Calculated properties

A substitutional iron impurity at the titanium site in rutile TiO2 (P4_2/mnm) (charge +1, spin 3/2, about C2v symmetry, nucleus: Ti with 6 O at 1.92 to 2.02 Å, 2.94 Å from the atom with the most spin, mean of 2 alike) was studied in DFT-HSE06 (remark: not checked against measurements; this charge is never the stable one; the ground state is unsure), where its ⁴⁷Ti quadrupolar coupling constant equals -20.8 MHz and its EFG asymmetry (Vxx − Vyy)/Vzz equals 0.67.
Within DD-PBE0 on HSE06 geometries, a substitutional titanium impurity at the silicon site in Si2N2O (Cmc2_1) (charge -1, spin 1/2, about C1 symmetry, nucleus: Ti with 1 O at 1.84 Å and 3 N at 1.95 to 1.97 Å, part of the defect and with the most spin) (remark: not checked against measurements) is found to have a ⁴⁷Ti quadrupolar coupling constant of 37.7 MHz.
A substitutional titanium impurity at the hafnium site in ordered Hf0.5Zr0.5O2 (Pc) (polar orthorhombic phase, Hf and Zr in alternate (001) planes, charge -1, spin 1/2, about C1 symmetry, nucleus: Ti with 7 O at 2.03 to 2.42 Å, part of the defect and with the most spin) was studied in r2SCAN on HSE06 geometries (remark: not checked against measurements), where its ⁴⁷Ti quadrupolar coupling constant equals 55.3 MHz.
Within PBEsol on HSE06 geometries, the complex formed by a missing nitrogen atom and a substitutional titanium impurity at the silicon site in beta-Si3N4 (charge -2, spin 1/2, on the N site with 3 Si at a mean 1.74 Å, about Cs symmetry, nucleus: Ti with 3 N at 2.00 to 2.02 Å, part of the defect and with the most spin) (remark: not checked against measurements) is found to have a ⁴⁷Ti quadrupolar coupling constant of 47.3 MHz.
Within PBEsol on HSE06 geometries, a substitutional copper impurity at the titanium site in antiferrodistortive SrTiO3 (charge -1, spin 1, about C1 symmetry, nucleus: Ti with 6 O at 1.91 to 2.01 Å, 3.9 Å from the atom with the most spin, mean of 3 alike) (remark: not checked against measurements; some of the distortion may be the host's own) is found to have a ⁴⁷Ti quadrupolar coupling constant of -3.34 MHz.
Within r2SCAN on HSE06 geometries, titanium at an interstitial site in baddeleyite-type HfO2 (charge +1, spin 1/2, about Ci symmetry, nucleus: Ti with 6 O at 2.02 to 2.52 Å and 2 Hf at 2.51 Å, part of the defect and with the most spin) (remark: not checked against measurements) is found to have a ⁴⁷Ti quadrupolar coupling constant of 90.0 MHz.